Q: What does DFT (r2SCAN) give for the FO5TaU (1 0 0) surface in P-1?
A: The semilocal ionization energy is 9.13 eV and the electron affinity (semilocal DFT) is 6.83 eV.

Q: What does r2SCAN+rVV10 give for the Li5O6Tc (1 1 -1) surface in C2/m?
A: The semilocal ionization energy is 6.41 eV and the electron affinity (semilocal DFT) is 4.72 eV.